With bond-order (force field), we obtain for CdZnTe2 in #25 (remark: without LO-TO splitting) a highest optical phonon frequency at Γ of 236 cm⁻¹.